[HSE06] (001) tetragonal AuZr8 surface [I4/mmm], slab thickness = 8.4 Å (remark: doubtful: it includes the strain energy of another functional's geometry): surface energy γ = 1.5 J m-2
[r²SCAN+D4] tetragonal CdCs3Cl5 [I4/mcm], neutral Cl vacancy (6-fold site), 36-atom supercell: theoretical max. energy gap near E_F = 1.931 eV, theoretical HOMO-LUMO gap = 1.271 eV
[PBEsol] beta-GaSe [P63/mmc], Nb substituting for Ga, 1 in 16 (remark: doubtful: it includes the strain energy of another functional's geometry): substitution energy = 2.3 eV
[r²SCAN+D3(BJ)] tetragonal HfTe [P4/nmm]: D(E) averaged from about 0.2 eV below to about 0.2 eV above E_F = 0.557 states/eV per atom, average Fermi velocity = 3.513 10⁵ m/s
[LDA] MgY2GeO6 [R-3], neutral Ge vacancy, 40-atom cell, from the pure elements (remark: doubtful: it includes the strain energy of another functional's geometry): defect formation enthalpy ΔH_f = 11.2 eV
[WC] L21 GaCo2Ta: magnetic moment = 0.5 μB/atom
[r2SCAN] TiSn2Pt2Se10, sheet: VBM depth below vacuum = 5.9 eV
[r2SCAN] orthorhombic Zn4Cd2S3Se3 [Pmm2], substitutional As impurity at the Se site (site 2 of 3), 1 in every 6 substituted: lattice constant a = 3.957 Å, unit cell dimension b = 3.972 Å, c-axis lattice parameter = 17.51 Å, ⟨d⟩ from the doped site to its 4 NNs = 2.420 Å, volume change per atom = -0.215 %
[r2SCAN] Cr4AlTe8 [F-43m], (001) surface, 11.1 Å film: magnetic moment = 0.9 μB/atom
[SevenNet-0 (machine-learned potential)] orthorhombic Al2Co16Nb5Ti [Fmmm]: volume per atom = 12 Å3/atom
[HSE12s] triclinic Y6SbP2S3 [P-1], substitutional C impurity at the S site (site 2 of 2), 1 in every 9 substituted: D(E) averaged from about 0.4 eV below to about 0.4 eV above E_F = 0.244 states/eV per atom
[PBEsol+DMFT] (010) monoclinic Li3SbNi2O6 surface [C2/m], slab thickness = 4.5 Å: largest long-lived d-shell local moment in the paramagnetic state = 1.882 Bohr magnetons, largest instantaneous d-shell moment m_inst = 1.914 Bohr magnetons
[r2SCAN] tetragonal Cd2GeSe4 [I-42m]: volume per atom = 29 Å3/atom
[r2SCAN] orthorhombic Mo3CrV10Ti2 [Pmmm]: theoretical E_gap = 0.0 eV
[HSEsol] monoclinic InHg2AgS4 [Cm]: theoretical min. direct gap = 0.579 eV, hole effective mass (harmonic mean over directions) = 0.280 m0
[PBEsol] trigonal Cr2YO6 [P-31m]: volume per atom = 11 Å3/atom
[HSE03] VHfS2Te2, two-dimensional structure: magnetic moment = 0.2 μB/atom
[r2SCAN] orthorhombic AuNiLa2Mg4 [Amm2]: D(E) averaged from about 0.4 eV below to about 0.4 eV above E_F = 0.578 states/eV per atom
[vdW-DF3-opt1] monoclinic Zn2SrK2S4 [C2/m]: theoretical min. direct gap = 2.011 eV
[DD-r²SCANH] rhombohedral WZn2MnO6 [R3], neutral Mn on the Zn site (6-fold site), 40-atom supercell (remark: not the ground state): theoretical max. energy gap near E_F = 3.040 eV, theoretical HOMO-LUMO gap = 3.040 eV, total spin moment per cell = 25 Bohr magnetons, largest single-site spin moment (m_max) = 4.373 Bohr magnetons
[r2SCAN] cubic Fe2Mg [Fd-3m], substitutional Pb impurity at the Mg site, 1 in every 8 substituted (remark: doubtful): substitution energy = 0.2 eV
[r2SCAN] CaIrNiP2 [I-4m2], (100) surface, 9.9 Å film: average distance from each atom to its closest neighbor = 2.406 Å, film thickness t from the outermost nuclear positions = 8.259 Å, shortest interatomic contact = 2.239 Å
[HSE06] Ti10TaNb [C2/m]: D(E) averaged from about 0.4 eV below to about 0.4 eV above E_F = 1.043 states/eV per atom, formation energy referenced to the Cmmm phases of Ti5Ta and Ti5Nb = 1.240 meV per atom
[r2SCAN] trigonal AlGaBa [P3m1], neutral Al vacancy, 54-atom cell, chemical potentials of the pure elements: defect formation enthalpy ΔH_f = 1.4 eV
[r²SCAN+SOC] monoclinic GaAg5Ba6 [C2/m]: D(E) averaged from about 0.4 eV below to about 0.4 eV above E_F = 0.760 states/eV per atom
[MACE-MPA-0 (machine-learned potential)] Ba2Pd4SbS7 [P1], far pair: pair interaction energy (negative = attractive) = -0.959 eV
[HSE06] monoclinic TlBeCl3 [C2/m]: theoretical min. direct gap = 5.377 eV
[HSEsol] (11-20) hexagonal GaV4MgC2 surface [P-6m2], slab thickness = 4.4 Å: theoretical E_gap = 0.0 eV
[HSE06] orthorhombic NiSbO2 [C222_1]: D(E) averaged from about 0.4 eV below to about 0.4 eV above E_F = 0.056 states/eV per atom, spin polarisation in the vicinity of the Fermi level = -89.04 %, largest single-site spin moment (m_max) = 1.031 Bohr magnetons
[r2SCAN] tetragonal Ni9TiZr2 [P4/mmm], neutral Zr on the Ni site (site 3 of 4), 48-atom cell, chemical potentials of the pure elements: defect formation enthalpy ΔH_f = 2.3 eV
[r2SCAN] orthorhombic Zn3AuHf4 [Pmm2], substitutional Sc impurity at the Hf site (next to 2 Au, 6 Hf and 5 Zn), 1 in every 16 substituted: lattice constant a = 3.307 Å, unit cell dimension b = 4.166 Å, c-axis lattice parameter = 10.76 Å, ⟨d⟩ from the doped site to its 13 NNs = 3.084 Å, volume change per atom = 0.197 %
[r²SCAN+SOC] (001) tetragonal HfY2N3 surface [I4/mmm], slab thickness = 14.1 Å: work function Φ = 2.2 eV